Formula, Space group, Case, Method, Remark, Result
GaAs (gallium arsenide), F-43m, "ordered alloy with P on 1 of 4 As sites, neutral Ga4As3P cell of symmetry P-43m, in tension along [111], other stresses relaxed", r²SCAN, -, transverse strain perpendicular to the loading direction and to [1-10] at 15% tensile strain -1.4 %; transverse strain perpendicular to the loading direction and to [1-10] at 17.5% tensile strain -1.3 %
AlN, P63mc, "wurtzite structure, in compression along [2-1-10], other stresses relaxed", r²SCAN, past the first instability in r2SCAN, lateral strain in the [0001] direction at 16% axial compression 2.2 %; lateral strain in the [0001] direction at 18% axial compression 2.5 %; lateral strain in the [0001] direction at 20% axial compression 2.5 %; lateral strain in the [0001] direction at 22% axial compression 2.7 %; lateral strain in the [0001] direction at 24% axial compression 2.8 %; lateral strain in the [0001] direction at 26% axial compression 2.9 %